Within r²SCAN, Cl at the bcc Mo Σ17 (530)[001] symmetric tilt grain boundary (area per solute atom of 0.87 nm²) (remark: this method missed its lab check) is found to have a segregation energy from a substitutional site in bulk Mo (negative if bound) (most stable site) of -2.05 eV.
W at the coincidence interface of Mo(110) with N-terminated TiN(111) (substituting on the most compressed Mo site, one solute atom per 0.98 nm², matched at 14:13 surface cells, rotated by 0.8°, TiN strained by 0.2% and -2.7%) was studied in r²SCAN (remark: not checked against measurements; an idealized interface, with no sites tried inside the TiN), where its segregation energy from a substitutional site in bulk Mo (negative if bound) equals 0.23 eV.